According to r2SCAN meta-GGA, hexagonal WN2 (P6422, no. 181) has an average electron effective mass of 0.31 m₀.
At the r2SCAN meta-GGA level, monoclinic AgClF (C2/c, no. 15) shows an average electron effective mass of 0.50 m₀.